{"compound": "CsCl-type ScCo", "system": "W substitutional on Sc (WSc), sublattice concentration 1/16", "method": "PBEsol+SOC", "remark": "doubtful: the moment doesn't fit the electron count, so bands are partly filled on this k-mesh", "net spin magnetic moment per cell [Bohr magnetons]": 4.47, "largest local magnetic moment (spin contribution) [Bohr magnetons]": 0.503, "maximum magnitude of the site-projected orbital moment [Bohr magnetons]": 0.027}
{"compound": "NaCaCrH6", "space_group": "F-43m", "system": "Zn substituting for Cr, 1 in 4", "method": "WC", "net spin magnetic moment per cell [Bohr magnetons]": 10, "largest local magnetic moment (spin contribution) [Bohr magnetons]": 2.580}
{"compound": "Hf3Pd4Bi2Sb2", "space_group": "Fmm2", "system": "V substituting for Hf (site 2 of 2), 1 in 9", "method": "r2SCAN", "net spin magnetic moment per cell [Bohr magnetons]": 1, "largest local magnetic moment (spin contribution) [Bohr magnetons]": 1.998}
{"compound": "LuH2O2Cl", "space_group": "Pnma", "system": "N substituting for O (site 2 of 2), 6.25% N", "method": "PBEsol", "net spin magnetic moment per cell [Bohr magnetons]": 1}
{"compound": "Si8C7Ge", "space_group": "F-43m", "system": "P substitutional on C (PC) (site 2 of 2), sublattice concentration 1/28", "method": "PBEsol", "remark": "doubtful: the moment doesn't fit the electron count, so bands are partly filled on this k-mesh", "net spin magnetic moment per cell [Bohr magnetons]": 0.736, "largest local magnetic moment (spin contribution) [Bohr magnetons]": 0.006}
{"compound": "Ba2VO4", "space_group": "P21/c", "system": "Se substitutional on O (Se_O) (site 3 of 4), sublattice concentration 1/16", "method": "vdW-DF-cx", "net spin magnetic moment per cell [Bohr magnetons]": 4, "largest local magnetic moment (spin contribution) [Bohr magnetons]": 0.971}
{"compound": "HfCo4Ag", "space_group": "F-43m", "system": "Rh substitutional on Co (RhCo), sublattice concentration 1/16", "method": "r2SCAN", "remark": "doubtful", "net spin magnetic moment per cell [Bohr magnetons]": 22.53}
{"compound": "CsReF6", "space_group": "R-3", "system": "O substitutional on F (OF), sublattice concentration 1/18", "method": "r2SCAN", "net spin magnetic moment per cell [Bohr magnetons]": 5, "largest local magnetic moment (spin contribution) [Bohr magnetons]": 1.648}
{"compound": "InS (indium monosulfide)", "system": "Ge substitutional on In (GeIn) in a sheet, sublattice concentration 1/18", "method": "PBEsol+D3(BJ)", "remark": "doubtful", "net spin magnetic moment per cell [Bohr magnetons]": 0.500, "largest local magnetic moment (spin contribution) [Bohr magnetons]": 0.089}
{"compound": "MgCoF4", "space_group": "Cmmm", "system": "O substituting for F (next to 1 Co and 2 Mg), under +1% of biaxial strain in the (001) plane ({001} on the underlying tetragonal axes), 6.25% O", "method": "SCAN", "net spin magnetic moment per cell [Bohr magnetons]": 13, "largest local magnetic moment (spin contribution) [Bohr magnetons]": 3.030}
{"compound": "wolframite-type zinc molybdate", "system": "Mg substitutional on Mo (MgMo), sublattice concentration 1/4", "method": "r2SCAN", "net spin magnetic moment per cell [Bohr magnetons]": 4, "largest local magnetic moment (spin contribution) [Bohr magnetons]": 0.869}
{"compound": "ZnTe (zinc telluride)", "space_group": "P6422", "system": "Nb substitutional on Zn (NbZn), sublattice concentration 1/12", "method": "PBEsol", "net spin magnetic moment per cell [Bohr magnetons]": 2.999, "largest local magnetic moment (spin contribution) [Bohr magnetons]": 1.829}